r2SCAN predicts that the C16 NiZr₂(101) surface (top layer Zr, then Ni) has a WF of 3.52 eV.